r²SCAN+rVV10 predicts that CpH adsorbed on bare NiAl(110) (associative (non-dissociative) adsorption at 1.08 nm⁻²) has a shortest C_ads–Ni_surf bond distance of 2.03 Å and a largest C-C bond length change upon adsorption of 0.096 Å.

rev-vdW-DF2 predicts that CHCHC adsorbed at the Ni-terminated (100) face of δ-Ni₂Si, with axes b < a < c has a smallest bond length between C of the adsorbate and Ni of the surface of 1.90 Å, a smallest bond length between C of the adsorbate and Si of the surface of 1.89 Å, a r_max(C–C), adsorbate-internal bonds of 1.43 Å and a longest intra-adsorbate C-H bond length of 1.10 Å.

rev-vdW-DF2 predicts that the CCHCHCO/Ni(111) adsorption system has a smallest bond length between C of the adsorbate and Ni of the surface of 1.84 Å, a smallest bond length between O of the adsorbate and Ni of the surface of 1.95 Å, a r_max(C–C), adsorbate-internal bonds of 1.45 Å, a longest intra-adsorbate C-H bond length of 1.10 Å and a r(C–O) within the adsorbate of 1.29 Å.

r²SCAN+rVV10 gives trifluoroacetylacetone (enol) adsorbed on bare NiSi(010), in the setting Pnma, whose b is the shortest axis (associative (non-dissociative) adsorption at 0.89 nm⁻²) (remark: the thin slab distorts; the surface is metastable, as it has a lower form) a shortest C_ads–Ni_surf bond distance of 2.05 Å, a shortest C_ads–Si_surf bond distance of 2.08 Å and a shortest O_ads–Si_surf bond distance of 1.71 Å.